DFT results

Pt₈Sb (I4/mmm) by SCAN+rVV10 => density of states within about 0.2 eV of the Fermi energy 0.985 states/eV per atom
Ga₂Sn₂Bi (100) (I4/mmm), 7.7 Å film by PBEsol (remark: doubtful) => density of states within about 0.2 eV of the Fermi energy 0.456 states/eV per atom
MgMoRh₂ (P4/mmm), neutral Rh on the Mo site (RhMo), 32-atom cell by PBEsol => density of states within about 0.4 eV of the Fermi energy 0.648 states/eV per atom
LaIrRhAs2 (P4/nmm), (100) surface, 4.3 Å film by HISS => density of states within about 0.2 eV of the Fermi energy 0.259 states/eV per atom